First-principles data

Compound  Symmetry  System  Functional  Result
Ba3P6O6N8  P-3, #147  (11-21) face, N termination above P  DFT (r2SCAN)  outward displacement of the outermost N atoms relative to the slab centre 0.05 angstrom
CrInF6  R-3, #148  (10-14) face, F termination above F and InCrF2  r2SCAN+U  outward displacement of the outermost F atoms relative to the slab centre 0.43 angstrom